DFT results

We ran r2SCAN on IrAu5Zn6 in C2/m, No. 12 and found that its density of states at the Fermi energy including spin-orbit interaction is 0.28 per eV per atom.
We ran r2SCAN on La3FeGa5 in P-62m and found that its largest magnetic moment from the spin density integrated over an atomic sphere is 2.75 Bohr magnetons.
We ran r2SCAN+rVV10 shifted to the HSE06 gap on Rb2LiRuCl6 in P-3m1 and found that its static index of refraction (electronic only) is 1.83, its electronic contribution to the dielectric constant is 3.35, its refractive index n (λ = 589 nm) is 1.94, its birefringence in the long-wavelength limit is 0.030, its Δn at 589 nm is 0.164 and its lowest photon energy with direct absorption coefficient α_dir ≥ 1 μm⁻¹ is 2.18 eV.
When MnTeO4 in P2_1/c, No. 14 is calculated with HSE06, the largest sphere-integrated Mn moment magnitude is 4.23 Bohr magnetons.
We ran r2SCAN on Ca4NH5 in Immm, No. 71 and found that its energy separation between the two highest valence bands is 0.00 eV.
When SmPtAl in Pnma, No. 62 is calculated with r2SCAN, the imaginary part of the interband dielectric function at 0.5 eV is 53, the imaginary part of the interband dielectric function at 0.75 eV is 52, the imaginary part of the interband dielectric function at 1 eV is 45, the imaginary part of the interband dielectric function at 1.25 eV is 36, the imaginary part of the interband dielectric function at 1.5 eV is 26 and the imaginary part of the interband dielectric function at 2 eV is 14.
We ran r2SCAN on VWB2 in Pmc21 and found that its density of states at the Fermi energy including spin-orbit interaction is 0.44 per eV per atom and its atomisation energy per atom including spin-orbit effects is 6.83 eV atom⁻¹.
When WMo2Te2Se4 in P3m1, No. 156 is calculated with r2SCAN+rVV10 shifted to the HSE06 gap, the ordinary index no at 589 nm (E ⊥ c) is 4.53 and the refractive index at 589 nm for light polarized along c is 3.47.
When Ba8MgAu2 in C2/m, No. 12 is calculated with r2SCAN, the Bader partial charge averaged over Ba sites is 0.73 e, the Bader partial charge averaged over Mg sites is -1.73 e and the Bader partial charge averaged over Au sites is -2.04 e.
When NaV2SbO8 in C2/m, No. 12 is calculated with r2SCAN, the electron density-of-states effective mass is 6.9 m0, the conduction-band effective DOS at 300 K is 4.6e+20 cm⁻³, the splitting between the lowest and second-lowest conduction bands is 0.60 eV, the valence-band hole effective mass is 2.3 m0, the valence-band density-of-states effective mass is 5.7 m0 and the effective density of states for holes at T = 300 K is 3.4e+20 cm⁻³.
We ran r2SCAN on NaLiSeO4 in I-4, No. 82 and found that its electron density-of-states effective mass is 0.65 m0, its conduction-band effective DOS at 300 K is 1.3e+19 cm⁻³, its splitting between the lowest and second-lowest conduction bands is 3.66 eV, its valence-band hole effective mass is 17 m0, its valence-band density-of-states effective mass is 31 m0 and its effective density of states for holes at T = 300 K is 4.4e+21 cm⁻³.
When La5PtAu2 in Pbam, No. 55 is calculated with r2SCAN, the color coordinate L* is 84, the CIELAB red-green coordinate a* is -2, the b* is 9 and the CIELAB chroma C* is 9.
We ran r2SCAN on Ba2Pd3In6 in P-62m and found that its intraband plasma frequency is 3.87 eV, its Fermi-surface rms average of vF is 5.95 ×10⁵ m/s, its ρ·λ is 20.8 ×10⁻¹⁶ Ω m², its lowest Drude plasma frequency is 3.54 eV, its ωp,max is 4.45 eV and its figure of merit ρλ along the optimal transport axis is 15.1 ×10⁻¹⁶ Ω m².
We ran r2SCAN+rVV10 on C6H4Cl2O2 in P2_1/c, No. 14 and found that its chlorine 3p occupation number per atom is 5.0 and its VBM-referenced center of mass of the occupied Cl 3p partial DOS is -3.60 eV.
We ran r2SCAN+rVV10 on MnPd2Te6 in C2/m, No. 12 and found that its density of states at the Fermi energy including spin-orbit interaction is 0.43 per eV per atom.
In experiments on Cu2ZnSiS4 (orthorhombic, wurtzite-derived, Pmn21), the band gap is 3.25 eV. We ran HSE06 on stannite CZSiS and found that its calculated band-gap energy is 2.55 eV.